crystal	symmetry	system	theory	remark	result	experiment
TaGe2	#139	at the lattice parameters of MoGe2	PBEsol	doubtful: differences from other cells or methods may come from unequal k-meshes, smearings or other settings; without LO-TO splitting	highest zone-center phonon 256 cm⁻¹	-
Cr	#229	-	MEAM (force field)	-	bulk modulus 191 GPa	bulk modulus 160 GPa (bcc)
spinel AgIn5S8	-	under biaxial strain of +2% in the (001) plane	SevenNet-0 (machine-learned potential)	-	energy relative to the unstrained cell 1.737 meV/atom; mean in-plane stress, positive in tension 0.570 GPa	-
wurtzite CdSe	-	under uniaxial strain of +3% in the [0001] direction	PBEsol	-	energy relative to the unstrained cell 4.373 meV/atom; uniaxial stress, positive in tension 1.828 GPa	-